Calculated properties

According to MACE-MPA-0 (machine-learned potential), GaScLa2O6 in Fm-3m has a lowest optical-branch frequency at the BZ center (negative for an imaginary mode) of -244.9 cm^-1.

According to r2SCAN meta-GGA, TaP in P-6m2 (+2.4% biaxial strain in the (0001) plane, other dimensions held) has a lowest optical-branch frequency at the BZ center (negative for an imaginary mode) of 292.5 cm^-1.

At the GGA-PBE level, NbAlSr2O6 in P4/mmm shows a lowest optical-branch frequency at the BZ center (negative for an imaginary mode) of 66.44 cm^-1.

At the PET-OMat-S (machine-learned potential) level, SnSi3C2Ge2 in Cm shows a lowest optical-branch frequency at the BZ center (negative for an imaginary mode) of 93.86 cm^-1.

At the MACE-MPA-0 (machine-learned potential) level, Al3Co3WTi in R-3m shows a lowest optical-branch frequency at the BZ center (negative for an imaginary mode) of -52.20 cm^-1.

At the MACE-MPA-0 (machine-learned potential) level, In3PAs2 in Pmm2 (+2% biaxial strain in the (001) plane) shows a lowest optical-branch frequency at the BZ center (negative for an imaginary mode) of 40.79 cm^-1.

According to PET-MAD-S 1.6+D3(BJ) (machine-learned potential), an ultrathin sheet of SnZrS4 (+3% uniaxial strain in its plane, at right angles to a shortest lattice vector, other dimensions held) has a lowest optical-branch frequency at the BZ center (negative for an imaginary mode) of 55.32 cm^-1.

According to rev-vdW-DF2, TaAs in I41md (+1.6% biaxial strain in the (001) plane) has a lowest optical-branch frequency at the BZ center (negative for an imaginary mode) of 117.3 cm^-1.

At the GGA-PBEsol level, SnCs2GeI6 in P4/m shows a lowest optical-branch frequency at the BZ center (negative for an imaginary mode) of -99.65 cm^-1.

At the GFN1-xTB (tight binding) level, PtS2 in P-3m1 shows a lowest optical-branch frequency at the BZ center (negative for an imaginary mode) of -264.9 cm^-1.

At the DFT-LDA level, Zn3Cs2N2Se in P6/mmm shows a lowest optical-branch frequency at the BZ center (negative for an imaginary mode) of -47.90 cm^-1.

At the GGA-PBE level, In3YN4 in Cmmm shows a lowest optical-branch frequency at the BZ center (negative for an imaginary mode) of 103.3 cm^-1.

At the PET-OMat-S+D3(BJ) (machine-learned potential) level, FeB2 in Pnma shows a lowest optical-branch frequency at the BZ center (negative for an imaginary mode) of 222.1 cm^-1.

According to r2SCAN meta-GGA, Sn2GeSiO8 in Cmm2 has a lowest optical-branch frequency at the BZ center (negative for an imaginary mode) of 147.3 cm^-1.

According to GGA-PBE, ZnHgTe2 in R3m (-1.2% biaxial strain in the (0001) plane) has a lowest optical-branch frequency at the BZ center (negative for an imaginary mode) of 45.22 cm^-1.

At the Vashishta (force field) level, wurtzite InP in P63mc (at 1 GPa) shows a lowest optical-branch frequency at the BZ center (negative for an imaginary mode) of 68.25 cm^-1.

According to GGA-PBE, CrSi2 in P6422 (-1.2% uniaxial strain along [0001]) has a lowest optical-branch frequency at the BZ center (negative for an imaginary mode) of 203.5 cm^-1.

According to MACE-MPA-0 (machine-learned potential), Tl2TeI6 in Fm-3m has a lowest optical-branch frequency at the BZ center (negative for an imaginary mode) of -36.35 cm^-1.

According to PET-OMAD-S (machine-learned potential), Bi2Mg2Ca in P-3m1 (+0.5% biaxial strain in the (0001) plane) has a lowest optical-branch frequency at the BZ center (negative for an imaginary mode) of 57.28 cm^-1.

According to PET-OMat-S (machine-learned potential), LaAg2 in P6/mmm (on the lattice of LaCu2) has a lowest optical-branch frequency at the BZ center (negative for an imaginary mode) of 39.99 cm^-1.

At the MACE-MPA-0 (machine-learned potential) level, Ti5HfC2N2 in C2 shows a lowest optical-branch frequency at the BZ center (negative for an imaginary mode) of 142.1 cm^-1.

According to PET-MAD-S 1.6 (machine-learned potential), MoW2 in P-3m1 (-1.5% biaxial strain in the (0001) plane) has a lowest optical-branch frequency at the BZ center (negative for an imaginary mode) of 165.2 cm^-1.

At the rigid-ion Morse (force field) level, argutite (GeO2) (+6.75% shear strain between [100] and [001]) shows a lowest optical-branch frequency at the BZ center (negative for an imaginary mode) of 195.2 cm^-1.

At the SevenNet-0 (machine-learned potential) level, half-Heusler BiPtLu shows a lowest optical-branch frequency at the BZ center (negative for an imaginary mode) of 101.0 cm^-1.

According to GGA-PBEsol, Al2AsSb in Pmn21 has a lowest optical-branch frequency at the BZ center (negative for an imaginary mode) of 57.42 cm^-1.

At the PET-OMat-S (machine-learned potential) level, PtNiRu2 in C2/m shows a lowest optical-branch frequency at the BZ center (negative for an imaginary mode) of 110.8 cm^-1.

At the PET-OMat-S (machine-learned potential) level, W6PtAl in Pm-3 shows a lowest optical-branch frequency at the BZ center (negative for an imaginary mode) of 88.66 cm^-1.

According to EAM (force field), Fe4Co3Pd in P4/mmm has a lowest optical-branch frequency at the BZ center (negative for an imaginary mode) of 82.01 cm^-1.

At the PET-MAD-S 1.6 (machine-learned potential) level, Ga4PAs2Sb in R3m shows a lowest optical-branch frequency at the BZ center (negative for an imaginary mode) of 47.55 cm^-1.

According to SevenNet-l3i5 (machine-learned potential), K2SbNbO6 in Fm-3m has a lowest optical-branch frequency at the BZ center (negative for an imaginary mode) of 130.6 cm^-1.

At the PET-OMat-S (machine-learned potential) level, Pb3S2Se in I4/mmm (+1% biaxial strain in the (001) plane, other dimensions held) shows a lowest optical-branch frequency at the BZ center (negative for an imaginary mode) of -47.00 cm^-1.

At the PET-OMAD-S (machine-learned potential) level, an ultrathin sheet of SnZrSe3Te (+1.5% biaxial strain in its plane) shows a lowest optical-branch frequency at the BZ center (negative for an imaginary mode) of 39.82 cm^-1.